Compound, Symmetry, Case, Theory, Result, lab value
Al2Zr5N3, R-3m, -, r²SCAN, net moment 0.0 μB/atom, -
ordered Hf0.5Ti0.5O2, "P2/c, monoclinic", -, r²SCAN, shear modulus 67.6 GPa; Young's modulus 179 GPa, -
Zr3Ir, "I-42m, tetragonal", (100) surface, r²SCAN, work function 3.5 eV, -
LiAgF4, "C2/c, monoclinic", (111) surface, r²SCAN, surface energy 0.3 J/m2, -
NaMn3Te6, P-3m1, -, r²SCAN+rVV10, volume 26 Å³/atom, -
ordered Cd0.8Zn0.2Te, "I-4, tetragonal", -, r²SCAN+rVV10, bulk modulus 44 GPa, -
CuZn2InSe4, "Cm, monoclinic", -, HSE06, calculated least direct gap 1.01 eV, -
CaPo, "Fm-3m, cubic", -, r²SCAN, volume 35 Å³/atom, -
Dy2NiMnO6, P21/c, transition: Curie, "HSE06 fit to orders, Monte Carlo", Curie temperature by the fit to orders in HSE06 107 K, -
LiV4O5F7, P1, -, r²SCAN+U, shear modulus 55 GPa; Young's modulus 127 GPa, -
Ba3AlSb3, "Cmce, orthorhombic", -, "G0W0@r²SCAN, before the exciton", "calculated band gap by G0W0, before the exciton 1.25 eV", -
B2 FeCo, "Pm-3m, cubic", -, PBEsol, density 8.67 g/cm³; energy above competing phases 0 meV/atom; states at Fermi level 0.77 per eV per atom, density 8.2 g/cm³ (wairauite)
digenite (Cu9S5), -, -, r²SCAN+rVV10, density 5.99 g/cm³; energy above competing phases 71 meV/atom; cohesive energy 3.92 eV/atom; states at Fermi level 0.33 per eV per atom, "Cu9S5 (digenite, Fm-3m): density 5.6 g/cm³"
LiGe3SbTe5, Cm, -, HSE06, calculated least direct gap 0.94 eV; calculated band gap with spin-orbit coupling 0.63 eV, -
hexagonal MnPtGa, "P6_3/mmc, hexagonal", -, r²SCAN, density 11.75 g/cm³; energy above competing phases -38 meV/atom; cohesive energy 4.57 eV/atom; states at Fermi level 0.30 per eV per atom, -
Li4P2O7, "P-1, triclinic", "gap: G0W0, wavelength: 150, thickness: 500", r²SCAN, calculated Kane energy of the transition across the least direct gap 0.05 eV, -